Simulation summary

* Bi₄Sb₂Se₃Te₆ [P3m1, #156]: DD-RSH-CAM calculated maximum bandgap in the neighbourhood of the Fermi energy 0.512 eV, calculated energy gap between occupied and unoccupied states 0.512 eV
* KBiSeTe [R3m, #160], Cl_Se defect, 1/7 substitution: HSE06 calculated maximum bandgap in the neighbourhood of the Fermi energy 1.525 eV, calculated energy gap between occupied and unoccupied states 0.000 eV
* BaCuSi₂P₃ [P2₁/m, #11], Sr_Ba defect, 1/6 substitution: HSE06 calculated maximum bandgap in the neighbourhood of the Fermi energy 1.144 eV, calculated energy gap between occupied and unoccupied states 1.144 eV
* kesterite Cu2ZnSnSe4 [I-4], Cr substituting for Sn, 20% Cr: HSE12 calculated maximum bandgap in the neighbourhood of the Fermi energy 0.684 eV, calculated energy gap between occupied and unoccupied states 0.684 eV, total magnetic moment per cell 2 Bohr magnetons, maximum local spin moment 3.166 Bohr magnetons [lab value: undoped Cu2ZnSnSe4 (I-4): band gap = 1.04 eV]
* CdHg₂SeTe₂ [C2, #5]: HSE06 calculated maximum bandgap in the neighbourhood of the Fermi energy 1.708 eV, calculated energy gap between occupied and unoccupied states 1.708 eV
* Ca₂PbBr₆, Cl_Br defect (next to 1 Ca and 2 Pb) in a sheet, 1/18 substitution: HSE06 calculated maximum bandgap in the neighbourhood of the Fermi energy 4.532 eV, calculated energy gap between occupied and unoccupied states 4.532 eV
* La₂TaNbO₈ [C2, #5], N_O defect (site 1 of 4), 1/16 substitution: HSE06 calculated maximum bandgap in the neighbourhood of the Fermi energy 2.466 eV, calculated energy gap between occupied and unoccupied states 2.248 eV, total magnetic moment per cell 1 Bohr magnetons, maximum local spin moment 0.539 Bohr magnetons
* Na3TeH [P63/mmc], As substituting for Te, 1 in 6: PBEsol+SOC calculated maximum bandgap in the neighbourhood of the Fermi energy 1.881 eV, calculated energy gap between occupied and unoccupied states 0.000 eV
* AlN [F4̄3m, #216], Co_Al defect, x_Co = 12.5%: HSE06 (remark: doubtful: the run may have ended in a false, metastable or unconverged electronic or spin state) calculated maximum bandgap in the neighbourhood of the Fermi energy 1.730 eV, calculated energy gap between occupied and unoccupied states 0.600 eV [lab value: undoped AlN (zincblende, F-43m): band gap = 5.34 eV]
* Ge₃Si₄ [R3̄m, #166]: PBEsol0+SOC calculated maximum bandgap in the neighbourhood of the Fermi energy 1.433 eV, calculated energy gap between occupied and unoccupied states 1.433 eV
* CdZn₂Te₃ [Cc, #9], Hg_Cd defect, 1/6 substitution: HSE06 calculated maximum bandgap in the neighbourhood of the Fermi energy 1.800 eV, calculated energy gap between occupied and unoccupied states 1.800 eV
* Cs2Cu2SSe [Amm2]: HSE06 calculated maximum bandgap in the neighbourhood of the Fermi energy 2.763 eV, calculated energy gap between occupied and unoccupied states 2.763 eV